fluorinated wurtzite ZnO(10-10), with 11.9 F per nm², surface O atom (bonded to 2 Zn, and to Hf of the adsorbate; 1.7 Å below the adsorbate-free surface's top heavy atom) beside intact adsorbed HfCl4, coverage 0.75 per nm² by r2SCAN+rVV10 (remark: the surface is metastable, as it has a lower form; at best metastable, as a reacted form is lower; a bond of the surface opens) → shortest O-Zn bond distance 1.89 Å, O-Zn bond length (max) 1.95 Å, surface–adsorbate O–Hf bond length 2.08 Å